Simulation summary

When a surface Co atom (bonded to 7 Si, and to Ta of the adsorbate; 0.4 Å below the adsorbate-free surface's top heavy atom) beside intact adsorbed TaF5 on bare CoSi2(111), ending in a Si-Co-Si trilayer (coverage 0.91 per nm²) is calculated with PBEsol ΔSCF on r²SCAN+rVV10 geometries (remark: its lab check passed, but had no case like this; partly dissociated, with a bond stretched by over 18%; its calibration, in a metal, may not carry over), the core-level Co 2p3/2 binding energy (from the Fermi level, calibrated to one measured line) is 778.93 eV.